First-principles data

[PW91] (0 1 0)-oriented orthorhombic indium monosulfide surface (space group No. 58), 10.7 Å thick (remark: doubtful: it includes the strain energy of another functional's geometry): surface energy = 0.6 J/m²
[rSCAN] K2AgP (space group Cmcm) (remark: doubtful: it includes the strain energy of another functional's geometry): ΔE_f = -0.4 eV per atom
[DFT (LDA)] V2MoRu (space group No. 225), neutral vacant ruthenium site (Va_{Ru}), 32-atom simulation cell, with respect to the elemental phases (remark: doubtful: it includes the strain energy of another functional's geometry): E_form = 3.9 eV
[MACE-MPA-0 (machine-learned potential)] chalcopyrite silver indium sulfide (space group No. 122), magnesium dopant on a silver site (Mg_{Ag}), 1/8 substitution: energy of substitution = -2.0 eV
[GW (G0W0 from PBE)] ferroelectric LiNbO3 (space group R3c): calculated energy gap = 5.0 eV [experiment: optical gap = 3.8 eV (single crystal, approximate, absorption edge at 330 nm)]
[DFT-PBE] LaYAlGaO6 (space group No. 146), neutral vacant yttrium site (Va_{Y}), 40-site supercell: average outward displacement of the defect's nearest neighbors = 0.258 Å, maximum host-atom displacement = 0.289 Å
[DFT (LDA)] (0001)-oriented LiHg3 surface (space group No. 194), 9.4 Å thick: electron work function = 4.4 eV
[DFT-r2SCAN] Cd2HgZnTe4 (space group P3m1), Sb substituting for Te (next to 3 Hg and 1 Zn), 1 in 16: energy of substitution = 1.1 eV
[SevenNet-l3i5 (machine-learned potential)] TaNbCN (space group R3m), (11-20) surface, 6.3 Å film: surface energy = 2.1 J/m²
[optB86b-vdW] boron phosphide, germanium dopant on a boron site (Ge_{B}) in a sheet, 1/16 substitution (remark: doubtful): ionisation energy = 5.1 eV
[r2SCAN+D3(BJ)] CuSnO2 (space group No. 99), two-dimensional structure, 1L nanosheet (remark: doubtful): electron work function = 4.9 eV
[SevenNet-l3i5 (machine-learned potential)] Co3Ni3Sn4TeS3 (space group No. 8): ΔE_f = -0.3 eV per atom